Computed values

binary-encounter-Bethe (BEB) theory on G0W0 levels//ωB97X-D3(BJ) gives gaseous F2 (name: fluorine) (remark: not checked against measurements) a total electron-impact ionization cross section at 20 eV of 0.194 Å², a total electron-impact ionization cross section at 30 eV of 0.952 Å², a total electron-impact ionization cross section at 50 eV of 1.88 Å², a total electron-impact ionization cross section at 70 eV of 2.33 Å², a total electron-impact ionization cross section at 100 eV of 2.58 Å² and a total electron-impact ionization cross section at 200 eV of 2.47 Å².